{"compound": "L21 HfRh2In", "method": "DFT (PBEsol)", "electronic DOS in a window of about ±0.2 eV centered on the Fermi energy [states/eV per atom]": 0.838, "Fermi-surface average of v_F [10⁵ m/s]": 3.405, "stiffness matrix element C11 [GPa]": 173.1, "stiffness matrix element C12 [GPa]": 205.6, "stiffness matrix element C44 [GPa]": 91.99}